Calculations on Fe3ZnC [Pm-3m] (-0.8% biaxial strain in the (001) plane) with PBE yield a volume of 10.7 Å³/atom. Calculations on Na2Hg [I4/mcm, no. 140] with PBE yield a volume of 30.4 Å³/atom. With PBE, we obtain for HfWSe5 [Pmn21] (at 2.5 GPa) a volume of 29.3 Å³/atom. Calculations on WSnS2Te2 [P-6m2, no. 187] (at 6 GPa) with PBE+D3(BJ) yield a volume of 20.8 Å³/atom.